β-Si3N4(0001) with 6.0 NH2 and 6.0 NH per nm², etch step (*N)2(*NH)SiCl + H2O(g) → (*N)2SiCl(OH)···*NH2 (H2O adding across the Si-N back bond (to *NH)), 1.50 nm² cell by RPBE//r2SCAN+rVV10 (remark: r2SCAN+rVV10 missed its lab check on barriers; other bonds change too; the product isn't quite the equation's) → reverse activation energy 2.57 eV
Si(100)-(2×1):H with one H per dimer atom, etch step (*Si)SiBr3 → *SiBr + SiBr2(g) (SiBr2 leaving; once the site has reacted with 2 HBr), cell area 1.18 nm² by RPBE//r2SCAN+rVV10 (remark: r2SCAN+rVV10 missed its lab check on barriers; may include the relief of strain in an etched pit; the saddle may be that of another motion) → ΔE‡_rev (adsorbed products → TS) 0.46 eV
amorphous SiO2 with 4.1 OH per nm², reaction O-SiH2(NHtBu)* + H2O → O-SiH2(OH)* + tBuNH2 (co-reactant's ligand exchange; following O-H* + SiH2(NHtBu)2 → O-SiH2(NHtBu)* + tBuNH2; the grafted Si is bonded to one O of the surface), 1.45 nm² cell by r2SCAN+rVV10 (remark: this method missed its lab check on barriers; a higher saddle may lie on the way; one patch of a glass that a learned potential made; the by-product is still bonded) → ΔE‡_rev (adsorbed products) 0.20 eV
Si_2O≡Si dangling bond near the interface in Si(001)/SiO2/HfO2, 0.5 Å into the Si from interface 4, the lower (001) face of Si against SiO2, total charge +1, reaction: Si-H → bare Si + H in a nearby bond by HSE06 (remark: one path at one site in one model; this method missed its lab check) → reverse activation energy 0.90 eV
strained Si0.75Ge0.25(001)-(2×1):H, lattice-matched in plane to Si (−1.0%), with the reaction site excluded from the H coverage, reaction Ge2H6(g) → GeH3* + GeH3* (dissociative adsorption; GeH3 goes to the Ge atom and GeH3 to the Si atom) at the two atoms of one dimer (bare Si and bare Ge), 2.36 nm² supercell by ωB97M-V//r2SCAN+rVV10 (remark: r2SCAN+rVV10 missed its lab check on barriers; one random arrangement of the alloy; other bonds change too; the product isn't quite the equation's) → reverse activation energy 1.50 eV
O_3≡Si• defect near the interface of SiO2 on the polar faces of 4H-SiC, 4.6 Å into the amorphous SiO2 from interface 1, the Si face, (0001), of 4H-SiC against SiO2, total charge 0, reaction: Si-H + HCl → Si-Cl + H2 by r2SCAN+rVV10 (remark: one path at one site in one model; the products have a lower arrangement; not checked against measurements) → reverse activation energy 2.30 eV, energy change of the reaction (products minus reactants) -0.77 eV
otherwise H-terminated Si(001)-(2×1), reaction Ge2H6(g) → GeH3* + GeH3* (dissociative adsorption; GeH3 goes to the Si atom and GeH3 to the C atom) at the two atoms of one dimer (bare Si and bare C), 2.36 nm² supercell by ωB97M-V//r2SCAN+rVV10 (remark: r2SCAN+rVV10 missed its lab check on barriers; other bonds change too; the product isn't quite the equation's) → reverse activation energy 1.39 eV
ordinary oxygen site in the vicinity of the interface of amorphous Al2O3 on amorphous InGaZnO4, 6.6 Å into the amorphous InGaZnO4 from interface 2, total charge +1, reaction: O-H → H on another O, sought towards the channel's middle by r²SCAN (remark: one path at one site in one model; may include a change elsewhere in the stack; the products have a lower arrangement; not checked against measurements) → reverse activation energy 0.59 eV, energy change of the reaction (products minus reactants) 0.65 eV